The (100) facet of Zn4YCa (space group #71) (8.8 Å thick layer) was studied in GGA-PBEsol, where its surface energy γ equals 1.23 J/m2.
Within LDA, the (11-20) facet of Zr3N2 (space group #160) (9.6 Å thick layer) (remark: doubtful: it includes the strain energy of another functional's geometry) is found to have a surface energy γ of 2.45 J/m2.
The (100) facet of CoRuTi2Si2 (space group #31) (7.6 Å thick layer) was studied in r2SCAN+rVV10, where its surface energy γ equals 2.90 J/m2.
The (100) surface of Ru3Al2B2 (space group Cmmm) (7.6 Å film) was studied in GGA-PBEsol, where its surface energy γ equals 2.95 J/m2.
Within r²SCAN, the (11-20) facet of Ga3NPSb (space group #156) (5.6 Å thick layer) is found to have a surface energy γ of 0.36 J/m2.
Within AM05, the (100) facet of Zn2CdMg2S5 (space group #119) (5.9 Å thick layer) (remark: doubtful: it includes the strain energy of another functional's geometry) is found to have a surface energy γ of 0.59 J/m2.
The (100) facet of In6Mg2Sr (space group #71) (6.7 Å thick layer) was studied in r2SCAN+SOC (remark: doubtful: it includes the strain energy of another functional's geometry), where its surface energy γ equals 0.68 J/m2.
Within r2SCAN+D3(BJ)+SOC, the (010) facet of SnNb2Hf (space group #11) (5.4 Å thick layer) (remark: doubtful: it includes the strain energy of another functional's geometry) is found to have a surface energy γ of 2.37 J/m2.